{"formula": "Zn2PbSiSbP3", "sg": "P1", "xc": "GGA-PBEsol", "min. optical phonon freq. at Γ (imag. as negative) [cm-1]": 61.08}
{"formula": "PdNiGe", "sg": "P4/nmm", "xc": "SevenNet-0 (machine-learned potential)", "cell volume per atom [Å³/atom]": 13.9}
{"formula": "ScZrP₂", "sg": "I4₁/amd", "xc": "GGA-PBEsol", "compression modulus [GPa]": 127}
{"formula": "NbNiGe", "sg": "P6₃mc", "xc": "r2SCAN+rVV10", "cell volume per atom [Å³/atom]": 14.3}
{"formula": "Ta₂MoRh", "sg": "P4/mmm", "xc": "vdW-DF-cx", "average DOS within approximately ±0.2 eV of the Fermi level [states/eV per atom]": 0.694, "mean carrier speed at the Fermi energy [10⁵ m/s]": 4.233}
{"formula": "Cd5HgS4Se2", "sg": "P3m1", "xc": "PET-OMAD-S+D3(BJ) (machine-learned potential)", "min. optical phonon freq. at Γ (imag. as negative) [cm-1]": 18.31, "directionally averaged lattice thermal conductivity κL at 300 K [W m-1 K-1]": 2.408, "lattice thermal conductivity κ⊥ (normal to c) at 300 K [W m-1 K-1]": 2.778, "lattice thermal conductivity κL along c at 300 K [W m-1 K-1]": 1.668, "κl,avg (300 K, no isotope scattering) [W m-1 K-1]": 2.451}
{"formula": "SnHg₃Se₂Te₂", "sg": "Fmm2", "xc": "DFT-LDA", "cell volume per atom [Å³/atom]": 25.4}
{"formula": "Nb₃VP₄", "sg": "P3m1", "xc": "GGA-PBEsol", "E_f [eV/atom]": -0.84}
{"formula": "potassium hydrogen sulfide (KHS)", "sg": "Cmcm", "xc": "GGA-PBEsol", "calculated band gap [eV]": 3.06}
{"formula": "NbVN₂", "sg": "Imm2", "case": "uniaxial strain ε = +2.4% along [001]", "xc": "GGA-PBEsol", "average DOS within approximately ±0.2 eV of the Fermi level [states/eV per atom]": 0.158, "mean carrier speed at the Fermi energy [10⁵ m/s]": 2.698, "direction-averaged resistivity scaling figure of merit (ρ0λ) [10⁻¹⁶ Ω m²]": 47.89, "elastic strain energy [meV/atom]": 8.612, "stress along the uniaxial loading direction (positive for tension) [GPa]": 11.89}
{"formula": "MoPt₂Au₂", "sg": "P-3m1", "case": "uniaxial strain ε = +2% along [1-100]", "xc": "SCAN", "average DOS within approximately ±0.2 eV of the Fermi level [states/eV per atom]": 0.789}
{"formula": "Ti₃AuN", "sg": "Pm-3m", "case": "(001) biaxial strain, ε = +3%", "xc": "DFT-LDA", "remark": "doubtful", "cell volume per atom [Å³/atom]": 13.9}
{"formula": "WZn", "sg": "P21/m", "xc": "GGA-PBEsol", "E_f [eV/atom]": 0.18}
{"formula": "SrCuSi", "sg": "P-6m2", "case": "keeping the SrGaSi lattice", "xc": "r²SCAN", "avg. NN distance rNN [Å]": 2.735, "mean distance d_avg of the 3 nearest atoms from the Cu site [Å]": 2.413}
{"formula": "Ag₂In₂SeS₃", "sg": "C2", "xc": "GGA-PBEsol", "isotropic aggregate VS [km s⁻¹]": 1.734, "elastic Debye temperature θD [K]": 200.3}
{"formula": "Al3NPAs", "sg": "Imm2", "case": "-3% biaxial strain in the (001) plane, other dimensions held", "xc": "revTPSS", "calculated direct gap Eg,dir [eV]": 0.363}